Computed values

crystal; functional; remark; result
Ca(OH)₂(0001) on top of TiC(100); r²SCAN+rVV10; this method missed its lab check; clamped-ion relative permittivity of the film in the thickness direction 2.49
I-42d ZnSnAs2(110) on I-42d CuGaTe2(110); DFT-HSE06; not checked against measurements; "VBO (ZnSnAs₂ relative to CuGaTe₂) -0.18 eV; CBO (ZnSnAs₂ relative to CuGaTe₂) -0.73 eV"